HSE06-D3//r2SCAN+rVV10 gives H2S on the (0001) face of α-quartz SiO2 with 9.7 F per nm² (adsorbed as the whole molecule, 0.70 per square nanometre) (remark: not checked against measurements) an E_ads (negative for stable adsorption) of -0.22 eV.
r2SCAN predicts that an O atom (neighbours In at 2.08 Å (which has 4 O), In at 2.18 Å (5 O), In at 2.28 Å (6 O), In at 2.33 Å (5 O); 2.65 Å from the defect) at an O vacancy (charge +2; the missing O was bonded to 3 In and 1 Ga; nearest metals In at 1.7 Å, Ga at 2.5 Å, In at 2.5 Å, In at 2.6 Å and Zn at 3.0 Å) in low-density a-InGaZnO4 model with ρ = 5.53 g·cm⁻³ (remark: such values missed their lab check; a learned potential made the glass; includes a lasting rearrangement of the glass) has an oxygen-17 quadrupolar coupling C_Q of -2.74 MHz and an EFG tensor asymmetry of 0.60.
r2SCAN+rVV10 predicts that the reaction N2H4 → NHNH2* + H* (dissociative adsorption) on (0001) face of ruthenium with 0.25 monolayer of atomic oxygen in a (2×2) superstructure on threefold hcp sites (1.01 nm² simulation cell) has a ΔE_ZPE of the intrinsic activation barrier (adsorbed state → TS) of -0.16 eV, a change in the transition-state energy on including ZPE, versus separated reactants of -0.07 eV, a ΔE_ZPE of adsorption, prior to reaction of 0.09 eV and a zero-point energy correction to the reaction energy from the separated reactants to the product of 0.02 eV.
one-shot HSE06 on r2SCAN+rVV10 orbitals and geometries gives an isolated slab with 6 metal-atom layers built from bulk P21/c HfO2 in the (010) orientation (H2O coverage of 1 per 26 Å² on each side) (remark: the same calculation in r2SCAN+rVV10 missed its lab check) a surface energy per unit area (mean of both faces, relative to the crystal and free H2O at 0 K) of 0.67 J/m² and an average adsorption energy E_ads per H2O molecule, referenced to the clean slab (negative if favourable) of -1.255 eV.